Simulation summary

HISS+SOC predicts that ordered Mg<sub>0.25</sub>Zn<sub>0.75</sub>Te (P-43m, cubic) has a mean atomic volume of 29.7 A^3/atom.